Calculated properties

crystal, space group, case, method, E_strained − E_unstrained [meV/atom], avg. in-plane stress (+ = tension) [GPa]
Pb2SnS3, Immm, "+4.5% biaxial strain in the (001) plane, other dimensions held", LAK, 38.59, 4.567
ordered LiCa2Zn0.5Cd0.5, R-3m, -3% biaxial strain in the (0001) plane, PET-MAD-S 1.6 (machine-learned potential), 9.573, -1.922